Calculated properties

formula; system; theory; remark; result
amorphous Si3N4 with surface densities of 4.3 NH2 and 4.3 NH per nm²; "reaction RuCpEt(CO)2 → RuC9H10O2* (in which the surface's Si-N bond parts; RuCpEt(CO)2 = dicarbonyl(cyclopentadienyl)(ethyl)ruthenium) at a full inhibitor layer of acetic acid (bound by AcOH + NH2* → C2H3O2* + NH3; 4.3 per nm²), less one molecule per cell,, 1.16 nm² cell"; rev-vdW-DF2//r2SCAN+rVV10; "not checked against measurements; its edge-sharing tetrahedra may be unusually reactive; one patch of a glass that a learned potential made; the slab has a lower form"; "transition-state energy (relative to the separated reactants) 0.73 eV; activation barrier (from the adsorbed state) 1.45 eV; shift of the transition-state energy by the inhibitor (inhibited less uninhibited surface, each at its best site) 0.34 eV; reaction energy (from the separated reactants to the adsorbed products) -0.59 eV"
dehydrated a-SiO2 (1.4 free OH nm⁻², strained and exposed Si); "reaction Ru(tmm)(CO)3 → Ru(tmm)(CO)2* + CO (Ru(tmm)(CO)3 = tricarbonyl(trimethylenemethane)ruthenium) at a full inhibitor layer of aniline (bound by aniline → C6H6N* + H*; 1.4 per nm²), less one molecule per cell,, 1.45 nm² cell"; HSE06-D3(BJ)//r2SCAN+rVV10; "not checked against measurements; an unconfirmed saddle; one patch of a glass that a learned potential made; the slab has a lower form"; "transition-state energy (relative to the separated reactants) 1.16 eV; activation barrier (from the adsorbed state) 1.89 eV; shift of the transition-state energy by the inhibitor (inhibited less uninhibited surface, each at its best site) 0.01 eV"
bare Ru(0001); "reaction Ru(tmm)(CO)3 → Ru(tmm)(CO)2* + CO* (Ru(tmm)(CO)3 = tricarbonyl(trimethylenemethane)ruthenium) at a full inhibitor layer of ethanol (bound by EtOH → C2H5O* + ½ H2; 5.7 per nm²), less one molecule per cell,, 1.57 nm² cell"; rev-vdW-DF2//r2SCAN+rVV10; "not checked against measurements; the inhibitors move aside, over an unknown barrier; the top may be a constrained point on the way into the layer"; "transition-state energy (relative to the separated reactants) 0.35 eV; shift of the transition-state energy by the inhibitor (inhibited less uninhibited surface, each at its best site) 3.68 eV"
W (110), bare; "reaction CH3O3S* + H2O → MeSO3H + OH* at a full inhibitor layer of methanesulfonic acid (bound by MeSO3H → CH3SO3* + ½ H2; 6.1 per nm²), 1.48 nm² cell"; rev-vdW-DF2//r2SCAN+rVV10; "r2SCAN+rVV10 missed its lab check on layers' densities and losses; a higher saddle may lie on the way; a lower path may exist; the top comes before the co-reactant splits"; transition-state energy (relative to the separated reactants) 0.67 eV